DFT results

Calculations on Al4 Ge1 O8 in C2/m, No. 12 with r²SCAN yield a vibrational free energy F_vib at T = 50 K of 91 meV per atom, a vibrational free energy F_vib at T = 100 K of 90 meV per atom, a vibrational free energy F_vib at T = 200 K of 86 meV per atom, a vibrational free energy F_vib at T = 298 K of 77 meV per atom, a vibrational free energy F_vib at T = 600 K of 18 meV per atom and a vibrational free energy F_vib at T = 1000 K of -114 meV per atom.

Calculations on Zr2TiNi4Sb4 in I-42m with r²SCAN yield a vibrational free energy F_vib at T = 50 K of 33 meV per atom, a vibrational free energy F_vib at T = 100 K of 30 meV per atom, a vibrational free energy F_vib at T = 200 K of 14 meV per atom, a vibrational free energy F_vib at T = 298 K of -14 meV per atom, a vibrational free energy F_vib at T = 600 K of -140 meV per atom and a vibrational free energy F_vib at T = 1000 K of -367 meV per atom.

Calculations on Ir1 Mg1 O6 Y2 in P2_1/c, No. 14 with r²SCAN yield a vibrational free energy F_vib at T = 50 K of 65 meV per atom, a vibrational free energy F_vib at T = 100 K of 64 meV per atom, a vibrational free energy F_vib at T = 200 K of 55 meV per atom, a vibrational free energy F_vib at T = 298 K of 39 meV per atom, a vibrational free energy F_vib at T = 600 K of -46 meV per atom and a vibrational free energy F_vib at T = 1000 K of -215 meV per atom.

Calculations on Ga1 Li5 S4 in P2_1/m, No. 11 with r²SCAN yield a vibrational free energy F_vib at T = 50 K of 47 meV per atom, a vibrational free energy F_vib at T = 100 K of 45 meV per atom, a vibrational free energy F_vib at T = 200 K of 33 meV per atom, a vibrational free energy F_vib at T = 298 K of 12 meV per atom, a vibrational free energy F_vib at T = 600 K of -93 meV per atom and a vibrational free energy F_vib at T = 1000 K of -289 meV per atom.

Calculations on P5 Sc1 in P2_1/m, No. 11 with r²SCAN yield a vibrational free energy F_vib at T = 50 K of 53 meV per atom, a vibrational free energy F_vib at T = 100 K of 52 meV per atom, a vibrational free energy F_vib at T = 200 K of 42 meV per atom, a vibrational free energy F_vib at T = 298 K of 23 meV per atom, a vibrational free energy F_vib at T = 600 K of -73 meV per atom and a vibrational free energy F_vib at T = 1000 K of -258 meV per atom.

Calculations on orthorhombic silver aluminum oxide with r²SCAN yield a vibrational free energy F_vib at T = 50 K of 68 meV per atom, a vibrational free energy F_vib at T = 100 K of 65 meV per atom, a vibrational free energy F_vib at T = 200 K of 51 meV per atom, a vibrational free energy F_vib at T = 298 K of 31 meV per atom, a vibrational free energy F_vib at T = 600 K of -68 meV per atom and a vibrational free energy F_vib at T = 1000 K of -254 meV per atom.

Calculations on clinopyroxene NaScGe2O6 with r²SCAN yield a vibrational free energy F_vib at T = 50 K of 71 meV per atom, a vibrational free energy F_vib at T = 100 K of 70 meV per atom, a vibrational free energy F_vib at T = 200 K of 61 meV per atom, a vibrational free energy F_vib at T = 298 K of 45 meV per atom, a vibrational free energy F_vib at T = 600 K of -40 meV per atom and a vibrational free energy F_vib at T = 1000 K of -207 meV per atom.

Calculations on Cu1 O2 Sm1 in R-3m, No. 166 with r²SCAN yield a vibrational free energy F_vib at T = 50 K of 52 meV per atom, a vibrational free energy F_vib at T = 100 K of 49 meV per atom, a vibrational free energy F_vib at T = 200 K of 34 meV per atom, a vibrational free energy F_vib at T = 298 K of 10 meV per atom, a vibrational free energy F_vib at T = 600 K of -100 meV per atom and a vibrational free energy F_vib at T = 1000 K of -304 meV per atom.

Calculations on Cu4 P3 Se4 in P-1, No. 2 with r²SCAN yield a vibrational free energy F_vib at T = 50 K of 34 meV per atom, a vibrational free energy F_vib at T = 100 K of 29 meV per atom, a vibrational free energy F_vib at T = 200 K of 8 meV per atom, a vibrational free energy F_vib at T = 298 K of -23 meV per atom, a vibrational free energy F_vib at T = 600 K of -160 meV per atom and a vibrational free energy F_vib at T = 1000 K of -401 meV per atom.

With r²SCAN, we obtain for Al1 O6 Sc1 W1 in P-31c, No. 163 a vibrational free energy F_vib at T = 50 K of 77 meV per atom, a vibrational free energy F_vib at T = 100 K of 76 meV per atom, a vibrational free energy F_vib at T = 200 K of 70 meV per atom, a vibrational free energy F_vib at T = 298 K of 57 meV per atom, a vibrational free energy F_vib at T = 600 K of -17 meV per atom and a vibrational free energy F_vib at T = 1000 K of -168 meV per atom.

Calculations on Ba1 F5 Mn1 in P2_12_12_1, No. 19 with r²SCAN+U yield a vibrational free energy F_vib at T = 50 K of 47 meV per atom, a vibrational free energy F_vib at T = 100 K of 44 meV per atom, a vibrational free energy F_vib at T = 200 K of 29 meV per atom, a vibrational free energy F_vib at T = 298 K of 5 meV per atom, a vibrational free energy F_vib at T = 600 K of -108 meV per atom and a vibrational free energy F_vib at T = 1000 K of -315 meV per atom.

With r²SCAN, we obtain for Mg1 N1 Zr2 in R-3m, No. 166 a vibrational free energy F_vib at T = 50 K of 46 meV per atom, a vibrational free energy F_vib at T = 100 K of 44 meV per atom, a vibrational free energy F_vib at T = 200 K of 32 meV per atom, a vibrational free energy F_vib at T = 298 K of 10 meV per atom, a vibrational free energy F_vib at T = 600 K of -97 meV per atom and a vibrational free energy F_vib at T = 1000 K of -297 meV per atom.